DFT results

We ran mBEEF on Pd2CuGa in P4/mmm, no. 123 and found that its formation energy is -0.54 eV per atom. We ran MACE-MPA-0 (machine-learned potential) on Mn4FeRu3Ni4In4 in P-43m, no. 215 and found that its formation energy is 0.04 eV per atom. We ran PBEsol on Zr3Te2Se in R32, no. 155 and found that its formation energy is -1.11 eV per atom. We ran r2SCAN on Pt2GeSn in Fdd2, no. 43 and found that its formation energy is -0.51 eV per atom. We ran r2SCAN on MgPb2ZnTe4 in P3m1 and found that its formation energy is -0.51 eV per atom. We ran r²SCAN+rVV10 on Ag2Rh5 in I4/mmm, no. 139 and found that its formation energy is 0.09 eV per atom. We ran PET-OMat-S (machine-learned potential) on Ag2ZnGeSe3Te in Cm, no. 8 and found that its formation energy is -0.27 eV per atom. We ran HSE06 on Nb4CrMoB4 in P4/m, no. 83 and found that its formation energy is -0.69 eV per atom. We ran PET-OMat-S (machine-learned potential) on Al7NAs6 in R3m, no. 160 and found that its formation energy is -0.43 eV per atom. When SrCaCu2O4 in I4/mmm, no. 139 is calculated with r2SCAN, the formation energy is -1.97 eV per atom. When TaCu6Ni2 in C2/m, no. 12 is calculated with r2SCAN, the formation energy is -0.01 eV per atom. We ran r2SCAN on Pd5ZnSb in P4/mmm, no. 123 and found that its formation energy is -0.42 eV per atom. We ran MACE-MPA-0 (machine-learned potential) on In4BNP4 in R3m, no. 160 and found that its formation energy is 0.10 eV per atom. We ran PET-OMat-S (machine-learned potential) on Cs4Cu2PSb in Amm2 and found that its formation energy is -0.31 eV per atom. When CsInS2 in R-3m, no. 166 is calculated with RPA@r²SCAN, the formation energy is -1.16 eV per atom. When WSiSe in P4/nmm, no. 129 is calculated with RPA@r²SCAN, the formation energy is -0.09 eV per atom. We ran r²SCAN+rVV10 on Ti5S2Se8 in C2/m and found that its formation energy is -1.36 eV per atom. We ran MACE-MPA-0 (machine-learned potential) on CdBi2O6 in P-31m and found that its formation energy is -1.01 eV per atom. When Mg3Cu2Pb2P4 in P-3m1, no. 164 is calculated with r2SCAN, the formation energy is -0.38 eV per atom. When TaWS2Se2 in P-3m1 is calculated with rVV10, the formation energy is -0.79 eV per atom. When Mg3Y4Fe2 in P2/m is calculated with HSE06 (remark: doubtful: it relaxed to a cell whose proportions differ from the given one's by over 8%), the formation energy is -0.03 eV per atom. When Ir3Au in I4/mmm, no. 139 is calculated with RPA@r²SCAN, the formation energy is 0.33 eV per atom. When Y4AsSb2Se in Imma (Imma order with 46% unlike pairs) is calculated with HSE06 (remark: doubtful: it includes the strain energy of another functional's geometry), the formation energy is -1.67 eV per atom. We ran LDA on Sb4SeS2 in R-3m, no. 166 and found that its formation energy is -0.19 eV per atom.